First-principles data

## hafnium zirconium oxide HfZrO$_4$ (Pc), C-C pair (C$_\text{O}$–C$_\text{O}$), polar orthorhombic phase, Hf and Zr in alternate (001) planes, charge +1, spin 1/2, on the O site with 2 Hf and 2 Zr at a mean 2.19 Å and the O site with 2 Hf and 2 Zr at a mean 2.19 Å, about C1 symmetry, nucleus: Zr with 6 O at 1.97 to 2.43 Å and 2 C at 2.28 to 2.32 Å, 2.28 Å from the atom with the most spin
DFT-HSE06 results
remark: hardly checked against measurements for such a metal; this charge is never the stable one; much of the isotropic part may be the PAW potential's error; the isotropic part is numerically unsure by about 3 MHz; the orbital term is left out, and may be large; the isotropic part lacks core polarization
⁹¹Zr principal hyperfine coupling constant of smallest magnitude: 14.1 MHz
A(⁹¹Zr) principal value (middle in magnitude): 29.1 MHz
largest-magnitude principal value of the ⁹¹Zr hyperfine tensor: 38.6 MHz